Compound & Space group & System & Method & Remark & DOS at E_F [states/(eV atom)] \\
\hline
WSi2 & I4/mmm & freestanding [001]-oriented nanowire, 1.03 nm in diameter,, 48-atom W16Si32 repeat unit & PBEsol on rescaled r²SCAN geometries & - & 0.395 \\
Cr3Si & Pm-3n & Si randomly substituted for Cr, defect-to-lattice-site ratio 6.2:100, corresponding to 8% of the chromium positions & r²SCAN on PBEsol geometries & - & 0.68 \\
Al5Mo & R-3c & Al randomly substituted for Mo, defect-to-lattice-site ratio 6.2:100, corresponding to 38% of the molybdenum positions & PBEsol & - & 0.39 \\
CoSi2 & Fm-3m & free-standing 4.91 nm thick (111) film, 48 atomic layers, both faces Si-terminated and cut 0.77 Å above the next Co layer & RPBE on rescaled r²SCAN geometries & - & 0.410 \\
TaN & P-6m2 & Si randomly substituted for Ta, defect-to-lattice-site ratio 11.8:100, corresponding to 24% of the tantalum positions & PBEsol & many defects may have changed form on relaxing & 0.19 \\
Ru & P63/mmc & B atoms dispersed at random in the lattice interstices, 3.1 defects per 100 lattice sites & r²SCAN on PBEsol geometries & - & 0.80 \\
NiSi2 & Fm-3m & unsupported (111) film with a thickness of 0.93 nm, made, 9-atomic-layer slab, Si-terminated on both sides, unrelaxed spacing of 0.78 Å to the subsurface Ni layer & r2SCAN & - & 0.246 \\
Al & Fm-3m & B atoms dispersed at random in the lattice interstices, 12.0 defects per 100 lattice sites & r²SCAN on PBEsol geometries & - & 0.36 \\
RuAl & Pm-3m & randomly placed interstitial O atoms, 11.8 per 100 lattice sites & LDA on PBEsol geometries & - & 0.53 \\
Cu65Si35 in the amorphous state & - & melted and then quenched & LDA on PBEsol geometries & a learned potential made the glass & 0.27 \\
MoSi2 & I4/mmm & freestanding [110]-oriented nanowire, 1.26 nm in diameter,, 42-atom Mo14Si28 repeat unit & RPBE on rescaled r²SCAN geometries & functionals differ widely on its moments; its moments gain little, and may vanish with more k-points & 0.603 \\
Rh & Fm-3m & unsupported (100) film with a thickness of 0.19 nm, made, number of atomic layers N = 1 & r2SCAN & magnetic here, unlike the bulk, perhaps spuriously & 1.73 \\